Computed values

r2SCAN run on hexagonal Al4GaW (space group P6_322) finished: product of resistivity and electron mean free path along the least favourable axis = 31.0 ×10⁻¹⁶ Ω m²
r2SCAN run on orthorhombic MnMo2WB4 (space group Amm2) finished: product of resistivity and electron mean free path along the least favourable axis = 12.8 ×10⁻¹⁶ Ω m², spin polarization of the current = -19 %
r2SCAN run on monoclinic CuFeSb6 (space group C2/m) finished: product of resistivity and electron mean free path along the least favourable axis = 46.7 ×10⁻¹⁶ Ω m², spin polarization of the current = 32 %
r2SCAN run on orthorhombic Ni6MoSc (space group Pmm2) finished: product of resistivity and electron mean free path along the least favourable axis = 17.8 ×10⁻¹⁶ Ω m²
r2SCAN run on rhombohedral Ni7V6 (space group R-3m) finished: product of resistivity and electron mean free path along the least favourable axis = 15.4 ×10⁻¹⁶ Ω m², spin polarization of the current = 22 %
r2SCAN run on monoclinic GaPd8Te2 (space group C2/m) finished: product of resistivity and electron mean free path along the least favourable axis = 23.4 ×10⁻¹⁶ Ω m²
r2SCAN run on monoclinic Ni4TiGe (space group C2/m) finished: product of resistivity and electron mean free path along the least favourable axis = 17.0 ×10⁻¹⁶ Ω m²
r2SCAN run on hexagonal GaCa2 (space group P-62m) finished: product of resistivity and electron mean free path along the least favourable axis = 76.2 ×10⁻¹⁶ Ω m²
r2SCAN run on monoclinic RhY2Ge2 (space group C2/m) finished: product of resistivity and electron mean free path along the least favourable axis = 36.2 ×10⁻¹⁶ Ω m²
r2SCAN run on tetragonal Ga3CuSm (space group I4mm) finished: product of resistivity and electron mean free path along the least favourable axis = 22.1 ×10⁻¹⁶ Ω m²
r2SCAN run on CuPdOSe (space group P4/nmm) finished: product of resistivity and electron mean free path along the least favourable axis = 20.1 ×10⁻¹⁶ Ω m²
r2SCAN run on tetragonal Au2AgLa2 (space group P4/mbm) finished: product of resistivity and electron mean free path along the least favourable axis = 15.8 ×10⁻¹⁶ Ω m²
r2SCAN run on orthorhombic RuTa2Sc (space group Immm) finished: product of resistivity and electron mean free path along the least favourable axis = 18.4 ×10⁻¹⁶ Ω m²
r2SCAN run on orthorhombic SnPd4Sb3 (space group Imm2) finished: product of resistivity and electron mean free path along the least favourable axis = 15.0 ×10⁻¹⁶ Ω m²
r2SCAN run on orthorhombic Zn2RhZr (space group Pmmn) finished: product of resistivity and electron mean free path along the least favourable axis = 16.9 ×10⁻¹⁶ Ω m²
r2SCAN run on rhombohedral Mn2Ce5B6 (space group R-3m) finished: product of resistivity and electron mean free path along the least favourable axis = 55.7 ×10⁻¹⁶ Ω m²